Calculated properties

| formula | space group | case | theory | result |
|---|---|---|---|---|
| Ru<sub>3</sub>RhAl<sub>4</sub> | Im-3m, no. 229 | platinum atom occupying a rhodium lattice site, sublattice concentration 1/4 | r²SCAN | lattice constant a 5.965 Å; mean distance from the doped site to its 8 nearest neighbours 2.616 Å; change in volume per atom 0.281 % |
| CdZn<sub>2</sub>S<sub>2</sub>Se | I-4m2, no. 119 | - | r²SCAN | lattice constant a 3.974 Å; lattice constant c 17.08 Å; density 4.756 g/cm³; mean distance to the nearest neighbour 2.403 Å; shortest distance between two atoms 2.359 Å |
| In<sub>3</sub>GaS<sub>6</sub> | R3, no. 146 | - | PBEsol | lattice constant a 6.460 Å; lattice constant c 17.33 Å |
| Si | P-1 | - | PBEsol | lattice constant a 3.844 Å; lattice constant b 6.335 Å; lattice constant c 7.173 Å |
| YSc<sub>4</sub>N<sub>5</sub> | R-3m, no. 166 | silicon atom occupying a nitrogen lattice site (site 1 of 3), sublattice concentration 1/15 | PBEsol | lattice constant a 3.251 Å; lattice constant c 40.17 Å; mean distance from the doped site to its 6 nearest neighbours 2.546 Å; change in volume per atom 4.030 % |
| In<sub>4</sub>GaAlN<sub>6</sub> | P3m1, no. 156 | - | PBEsol | lattice constant a 3.401 Å; lattice constant c 16.70 Å |
| CdSn5O6 | Pmm2 | - | PBE+D3(BJ) | lattice constant a 3.840 Å; lattice constant b 11.41 Å; lattice constant c 4.656 Å |
| Sn<sub>2</sub>GeSi | P3m1, no. 156 | - | PBEsol | lattice constant a 4.253 Å; lattice constant c 14.12 Å |